Computed values

CH3CH2C adsorbed on Al/Cu-terminated η2-CuAl(001) (axes b < c < a); rev-vdW-DF2; sum of net atomic Bader charges over the adsorbate: -1.60 e; adsorption-induced work function change at a coverage of one adsorbate per 1.23 nm²: -0.13 eV; wavenumber of the stiffest harmonic adsorbate mode: 2995 cm-1
chlorine-modified reconstructed m-HfO2(001), with O replaced by 2 Cl (5.7 per 100 Å²), recoil ejection of HfCl4 from the surface, 6.713 eV recoil along the outward surface normal applied to HfCl4 as a unit, bridging ligands included, 2 Hf-O and 3 Cl-Hf surface bonds, Hf 2.26 Å beneath the topmost atom, 1.06 nm² supercell, T = 0 K, single MD trajectory; r²SCAN molecular dynamics (remark: may be off, as the trajectory didn't conserve energy well); Ek of HfCl4 normal to the surface (t = 29.04 fs): 4.71 eV; Ek of HfCl4 normal to the surface (t = 62.04 fs): 2.58 eV; Ek of HfCl4 normal to the surface (t = 110.04 fs): 1.21 eV; Ek of HfCl4 normal to the surface (t = 188.04 fs): 0.33 eV; Ek of HfCl4 normal to the surface (t = 566.03 fs): 0.05 eV; Ek of HfCl4 normal to the surface (t = 707.02 fs): 0.36 eV
O3* dissociation to O2* + O* on C2H5/Ru(0001) with 2.9 C2H5 species/nm², in-plane cell area 1.02 nm²; RPBE//rev-vdW-DF2 (remark: an adsorbed state may be short-lived; it may split as it lands; the layer rearranges into a higher form than its reference, and a lower one may exist; the search may have missed a lower arrangement of the layer; no saddle, as the path falls straight to the products; a reactant or product has no intact minimum); peak energy of the proposed pathway relative to the adsorbed products at infinite separation: 3.20 eV
substrate-free HfO2 film 6 cation layers thick, cut parallel to the (111) plane of the monoclinic P21/c crystal, 2 Hf of the second cation layer replaced by Y, with 1 O vacancy, per 49 Å² cell, no adsorbates; r²SCAN+rVV10 (remark: not checked against measurements; the k-mesh can miss a band edge); ionisation energy I for the face near the dopant sites: 6.34 eV; IP (far surface): 7.18 eV; EEA at the dopant-side face: 2.56 eV; EA (far face): 3.39 eV; calculated VBM–CBM gap (counting any surface states): 3.79 eV
rearranged F,NH-containing a-Si3N4 surface after adsorption of 0.9 HF molecules per nm², surface area of 1.16 nm² per cell; r²SCAN+rVV10 (remark: a rebuilt layer, which a real surface needn't reach; from a provisional projection; one patch of a glass that a learned potential made); average ICOHP of the H-N bonds for added H coordinated to 1 N: -9.21 eV; mean H-N bond order (ICOBI) for added H bonded to 1 N: 0.85
adsorbed Cl atom on IrSi(011) with Si termination, lattice setting b < a < c, 1.3 × 10¹⁴ Cl atoms/cm², preferred site; BEEF-vdW on rescaled rev-vdW-DF2 geometries (remark: the same calculation in rev-vdW-DF2 missed its lab check on pure metals); reaction energy of HCl(g) → Cl* + ½ H2(g), negative if exothermic: -1.35 eV
α-cristobalite SiO2(101) with 4.9 single silanols per nm², band of the O-H stretch of OH bonded to Ru and Si (one mode per cell) at the reacting site before the step O-Ru(C5H5)* + H2O + H2O → O-Ru(OH)* + CpH + H2O (earlier: RuCp2 binds at O-H and loses Cp as CpH), 1.6 nm² cell; r²SCAN+rVV10 (remark: not checked against measurements); absolute IR intensity A per cell (E-field perpendicular to the surface): 7.9 km/mol
CH3OH(a) → CH3O(a) + H(a) on the Mo(321) surface with a preadsorbed bromine density of 6.3 atoms/nm², in-plane cell area 1.11 nm²; optB88-vdW//rev-vdW-DF2 (remark: the same calculation in rev-vdW-DF2 missed its lab check on clean surfaces' barriers); intrinsic activation energy of the surface step, from the adsorbed reactant: 0.35 eV; Ea,rev (from separately adsorbed products): 1.71 eV; difference in gas-referenced transition-state energy between the covered and clean surfaces (covered − clean): 0.28 eV